According to PET-OMat, harmonic, on a structure that the potential relaxed and DFT didn't, monoclinic Cu2TiO4 (P2/m) has a lowest optical phonon at Γ (negative if imaginary) by a learned potential of -107 cm⁻¹, a highest phonon at Γ without the LO shift by a learned potential of 812 cm⁻¹, a lowest phonon among the waves that double the cell (negative if imaginary) by a learned potential of -113 cm⁻¹, a most imaginary phonon (negative, or 0 if there is none) by a learned potential of -113 cm⁻¹ and a top of the phonon spectrum by a learned potential of 870 cm⁻¹.
At the PET-OMat, harmonic, on a structure that the potential relaxed and DFT didn't level, monoclinic NiSc2Se5 (Cm) shows a lowest optical phonon at Γ (negative if imaginary) by a learned potential of 21 cm⁻¹, a highest phonon at Γ without the LO shift by a learned potential of 314 cm⁻¹, a lowest phonon among the waves that double the cell (negative if imaginary) by a learned potential of 11 cm⁻¹, a most imaginary phonon (negative, or 0 if there is none) by a learned potential of 0 cm⁻¹, a top of the phonon spectrum by a learned potential of 314 cm⁻¹ and a mean phonon frequency by a learned potential of 156 cm⁻¹.
According to a learned potential, harmonic, on a structure that the potential relaxed and DFT didn't, orthorhombic CaAg4MgO4 (C222_1) has a lowest optical phonon at Γ (negative if imaginary) by a learned potential of 52 cm⁻¹, a highest phonon at Γ without the LO shift by a learned potential of 560 cm⁻¹, a lowest phonon among the waves that double the cell (negative if imaginary) by a learned potential of 42 cm⁻¹, a most imaginary phonon (negative, or 0 if there is none) by a learned potential of 0 cm⁻¹, a top of the phonon spectrum by a learned potential of 616 cm⁻¹ and a mean phonon frequency by a learned potential of 267 cm⁻¹.
At the PET-MAD, harmonic, on a structure that the potential relaxed and DFT didn't level, cubic Nb7Ge (F4_132) shows a lowest optical phonon at Γ (negative if imaginary) by a learned potential of 107 cm⁻¹, a highest phonon at Γ without the LO shift by a learned potential of 227 cm⁻¹, a lowest phonon among the waves that double the cell (negative if imaginary) by a learned potential of 60 cm⁻¹, a most imaginary phonon (negative, or 0 if there is none) by a learned potential of 0 cm⁻¹, a top of the phonon spectrum by a learned potential of 227 cm⁻¹ and a mean phonon frequency by a learned potential of 142 cm⁻¹.